Simulation summary

HSE06-D3(BJ)//r2SCAN+rVV10 with a CCSD(T) cluster correction gives the etch step (*Si)2(*SiH)Si(NH2) + HBr(g) → (*Si)2(*SiH)SiBr + NH3(g) (HBr replacing NH2) on Si(100)-(2×1), with one NH2 and one H on each dimer, and every NH2 on the same side of the row (1.18 nm² cell) (remark: r2SCAN+rVV10 missed its lab check on barriers; a higher saddle may lie on the way; a lower path may exist; the saddle covers only a later part of the step; the saddle covers only part of the step) a reverse barrier (from the adsorbed products) of 0.53 eV.
r2SCAN+rVV10 gives the reaction O-Al(NMe2)2* + NH3 → O-Al(NH2)(NMe2)* + HNMe2 (co-reactant's ligand exchange; following O-H* + Al(NMe2)3 → O-Al(NMe2)2* + HNMe2; the grafted Al is bonded to one O and one OH of the surface) on α-cristobalite SiO2(101) with 4.9 single silanols per nm² (1.63 nm² cell) (remark: this method missed its lab check on barriers; a higher saddle may lie on the way; the saddle covers only a later part of the step; the saddle covers only part of the step) a reverse barrier (from the adsorbed products) of 0.16 eV.
HSE06-D3(BJ)//r2SCAN+rVV10 gives the etch step *Al + *OH + HF(g) + HF(g) → *Al-F + HF(g) + H2O(g) (HF turning OH into H2O, with a second HF as the proton's relay) on hydroxylated α-Al2O3(1-102), with 4.1 terminal OH and 4.1 bridging OH per nm² (1.22 nm² cell) (remark: not checked against measurements; a higher saddle may lie on the way; a lower path may exist; the saddle covers only a later part of the step; the saddle covers only part of the step) a reverse barrier (from the adsorbed products) of 1.37 eV.
rev-vdW-DF2//r2SCAN+rVV10 gives the reaction O-H* + ZnEt2 → O-ZnEt* + C2H6 (first ligand exchange) on GaN (0001) terminated by OH on 75% of the top Ga sites and H2O on the other 25% (1.05 nm² cell) (remark: r2SCAN+rVV10 missed its lab check on barriers; a higher saddle may lie on the way; other bonds change too; the polar slab has an unscreened field; the saddle covers only a later part of the step; the saddle covers only part of the step) a reverse barrier (from the adsorbed products) of 0.19 eV.